Formula	Symmetry	System	Method	Result	measured
CdGeTeSe	P$\bar{6}$m2	-	rev-vdW-DF2	a 4.713 Å; c-axis length 14.41 Å; crystal density 4.690 g/cc; mean nearest-neighbor separation 2.737 Å	-
δ-TiH2	Fm-3m	-	DFT-r2SCAN	a 4.409 Å; crystal density 3.865 g/cc; mean nearest-neighbor separation 1.909 Å	a = 4.475 Å (cubic, 300 K), density 3.752 g/cm³ (fcc)
TiWSi$_4$	Amm2	(001) plane strained biaxially by -1.2%	DFT-r2SCAN	a 3.803 Å; b lattice parameter 3.331 Å; c-axis length 13.06 Å; crystal density 6.903 g/cc; mean nearest-neighbor separation 2.527 Å; smallest first-neighbour distance of tungsten 2.583 Å	-
PdGeO2	R-3m	+2.4% biaxial strain in the (0001) plane	DFT-PBEsol	a 3.050 Å; c-axis length 18.45 Å; crystal density 7.071 g/cc; mean nearest-neighbor separation 2.038 Å; smallest first-neighbour distance of germanium 2.028 Å; maximum distance from Ge to its first-shell neighbors 2.028 Å	-
SnSb	P6/mmm	-	DFT-r2SCAN	a 3.248 Å; c-axis length 6.161 Å; crystal density 7.092 g/cc; mean nearest-neighbor separation 3.080 Å; shortest distance between tin and a neighbouring atom 3.080 Å	SnSb (phase not stated): density 6.94 g/cm³
VTi$_2$ZrN$_4$	P2/m	(010) plane strained biaxially by +2%	DFT-PBEsol	a 5.314 Å; b lattice parameter 2.992 Å; c-axis length 5.369 Å; crystal density 6.068 g/cc; mean nearest-neighbor separation 2.128 Å; smallest first-neighbour distance of titanium 2.089 Å	-
Fe6PtNi	P4/mmm	-	DFT-PBEsol	a 3.914 Å; crystal density 10.35 g/cc; mean nearest-neighbor separation 2.468 Å; smallest first-neighbour distance of nickel 2.444 Å; maximum distance from Ni to its first-shell neighbors 2.444 Å	-
zinc oxide	-	[0001] axis strained uniaxially by +2%	DFT-PBE	a 3.267 Å; c-axis length 5.412 Å; crystal density 5.403 g/cc; mean nearest-neighbor separation 2.007 Å; smallest first-neighbour distance of zinc 2.007 Å; maximum distance from Zn to its first-shell neighbors 2.020 Å	unstrained ZnO (P63mc): density 5.6 g/cm³ (pigment); unstrained ZnO (wurtzite, P63mc): a = 3.25, c = 5.21 Å (300 K)
Mg$_3$In$_3$Si$_2$	Pm	(001) plane strained biaxially by -3.6%	DFT-PBE	a 6.515 Å; b lattice parameter 4.099 Å; c-axis length 6.875 Å; crystal density 4.446 g/cc; mean nearest-neighbor separation 2.711 Å; smallest first-neighbour distance of indium 2.660 Å	-
Ge$_2$Ga$_2$Te$_5$	P$\bar{3}$m1	(0001) plane strained biaxially by -2.4%	r2SCAN+rVV10	a 3.992 Å; c-axis length 17.00 Å; crystal density 6.532 g/cc; mean nearest-neighbor separation 2.787 Å; smallest first-neighbour distance of tellurium 2.685 Å; maximum distance from Te to its first-shell neighbors 3.027 Å	-
PtPdTe4	P2/m	-1% biaxial strain in the (001) plane	DFT-PBEsol	a 5.061 Å; b lattice parameter 4.001 Å; c-axis length 7.054 Å; crystal density 9.440 g/cc; mean nearest-neighbor separation 2.685 Å; smallest first-neighbour distance of platinum 2.683 Å	-
MnGeS2	C2/m	-0.5% biaxial strain in the (001) plane	DFT-PBE	a 6.442 Å; b lattice parameter 3.717 Å; c-axis length 6.556 Å; crystal density 4.299 g/cc; mean nearest-neighbor separation 2.611 Å; smallest first-neighbour distance of germanium 2.709 Å	-